DFT results

## In3Bi3Se8 (space group R-3m, no. 166), Ge substituting for Bi, 1 of 6 replaced
DFT-LDA results
electronic density of states near the Fermi level (within about 0.4 eV): 0.208 states/eV per atom

## Pt5Sn (space group Cmmm)
DFT (r2SCAN) results
unit-cell edge length a: 4.025 Å
unit-cell parameter b: 11.88 Å
cell length c: 4.001 Å

## NaBiZr2O6 (space group R3), N substituting for O (4-fold site), 1 in 18
DFT-LDA results
calculated electronic gap between occupied and empty levels: 0.307 eV

## Rb2OsO4 (space group I-42m, no. 121)
DFT (PBEsol) results
average volume per atom: 24.5 A^3/atom

## ZrTiSn, (001)-oriented film, approximately 8 Å thick, indexed in the ordered unit cell, with Pb on the outermost Sn sites
DFT (r2SCAN) results
electronic density of states near the Fermi level (within about 0.2 eV): 1.328 states/eV per atom

## Ir4Zn3Si (space group I4/mmm), Cu substituting for Zn (14-fold site), 1 in 12
MACE-MPA-0 (machine-learned potential) results
substitution energy: 0.77 eV

## cubic inverse perovskite Ca3SiO
BEEF-vdW results
isotropic shear modulus μ (Hill approximation): 49.89 GPa
Hill-averaged Young's modulus: 116.2 GPa
C11: 124.6 GPa
C12: 24.26 GPa
C44: 49.70 GPa
ν_H: 0.164

## HfPd2In (space group P4/mmm, no. 123), Ag substituting for In, +1.6% biaxial strain in the (001) plane (indexed on the ordered cell), 10% Ag doping
DFT (PBEsol) results
unit-cell edge length a: 3.401 Å
cell length c: 6.155 Å
⟨d⟩ from the doped site to its 14 NNs: 3.055 Å
volume change per atom: -0.901 %